BeSe$_{2}$Zn in Pmc2$_{1}$, (010) slab, 6.6 Å film by DFT-LDA -> E$_{vac}$ − E$_{CBM}$ 3.58 eV